First-principles data

Calculations on a sheet of PbSnSe2Te with LDA (VWN) (remark: doubtful: the average over energy may be far from the value at the Fermi level itself, and can even change the other way) yield a density of electronic states g(E) within roughly 0.2 eV on either side of the Fermi level of 0.481 states/eV per atom.
Calculations on monoclinic PtIrGeSi (space group Pm) with PW91 yield a density of electronic states g(E) within roughly 0.2 eV on either side of the Fermi level of 0.150 states/eV per atom.
With DFT-LDA, we obtain for orthorhombic Re7W (space group Pmmm) (+3% [100] uniaxial strain) a density of electronic states g(E) within roughly 0.2 eV on either side of the Fermi level of 0.831 states/eV per atom.
When WN (phase not stated) is measured, the Young's modulus is 390 GPa (single crystal). Calculations on hexagonal WN (space group P63mc) with r²SCAN yield a density of electronic states g(E) within roughly 0.2 eV on either side of the Fermi level of 0.666 states/eV per atom, an average band velocity magnitude at E_F of 4.069 10⁵ m/s, a Voigt–Reuss–Hill shear modulus of 68.18 GPa, a VRH Young's modulus of 191.0 GPa, a stiffness matrix element C11 of 362.1 GPa and a stiffness matrix element C12 of 272.7 GPa.
Calculations on trigonal WTiCN (space group P3m1) (-1% [0001] uniaxial strain) with GGA-PBEsol yield a density of electronic states g(E) within roughly 0.2 eV on either side of the Fermi level of 0.495 states/eV per atom, an average band velocity magnitude at E_F of 2.355 10⁵ m/s, a spin polarisation near the Fermi level of -1.61 %, a largest local magnetic moment (spin contribution) of 0.322 Bohr magnetons, an energy relative to the unstrained structure of 2.586 meV/atom and a uniaxial stress (tension positive) of -7.839 GPa.
With rVV10, we obtain for rhombohedral GePb2C2 (space group R3m) (at 3 GPa) a density of electronic states g(E) within roughly 0.2 eV on either side of the Fermi level of 0.350 states/eV per atom.
Calculations on tetragonal NiLa2SiSe6 (space group P4/mmm) (with the lattice vectors of La2NiSiS6) with r²SCAN yield a density of electronic states g(E) within roughly 0.2 eV on either side of the Fermi level of 0.340 states/eV per atom.
Calculations on orthorhombic SnTaScAs (space group Pmmn) with GGA-PBEsol yield a density of electronic states g(E) within roughly 0.2 eV on either side of the Fermi level of 0.594 states/eV per atom.
Calculations on trigonal GeSi2C2Sn (space group P3m1) (under biaxial strain of +2.4% in the (0001) plane) with GGA-PBEsol yield a density of electronic states g(E) within roughly 0.2 eV on either side of the Fermi level of 0.120 states/eV per atom, an energy relative to the unstrained structure of 13.21 meV/atom and an average in-plane stress (tensile positive) of 5.596 GPa.
With PW91, we obtain for tetragonal VZrC2 (space group P4/mmm) a density of electronic states g(E) within roughly 0.2 eV on either side of the Fermi level of 0.496 states/eV per atom and an average band velocity magnitude at E_F of 3.876 10⁵ m/s.
Calculations on TaPt2S6 (space group C2/m) (on the lattice of TaPt2Se6) with r²SCAN+rVV10 yield a density of electronic states g(E) within roughly 0.2 eV on either side of the Fermi level of 0.497 states/eV per atom.
Calculations on B2 AlRh (space group Pm-3m) with TPSS yield a density of electronic states g(E) within roughly 0.2 eV on either side of the Fermi level of 0.260 states/eV per atom, a direction-averaged ω_p of 4.841 eV and a direction-averaged ρλ of 17.39 10⁻¹⁶ Ω m².
With GGA-PBE, we obtain for VWMoSi6 (space group Fmm2) (+4.5% shear strain between [100] and [010]) a density of electronic states g(E) within roughly 0.2 eV on either side of the Fermi level of 0.340 states/eV per atom, an energy relative to the unstrained structure of 16.95 meV/atom and a stress in shear of 8.992 GPa.
With r²SCAN, we obtain for rhombohedral Ta3CP2 (space group R32) a density of electronic states g(E) within roughly 0.2 eV on either side of the Fermi level of 0.634 states/eV per atom.
With revPBE+D3(BJ), we obtain for GeSi3C3Sn (space group P3m1) (+1% uniaxial strain along [1-100]) a density of electronic states g(E) within roughly 0.2 eV on either side of the Fermi level of 0.153 states/eV per atom.
With GGA-PBEsol, we obtain for rhombohedral NbTa2Hf2C5 (space group R-3m) (under biaxial strain of +1% in the (0001) plane) a density of electronic states g(E) within roughly 0.2 eV on either side of the Fermi level of 0.263 states/eV per atom, an energy relative to the unstrained structure of 4.091 meV/atom and an average in-plane stress (tensile positive) of 5.897 GPa.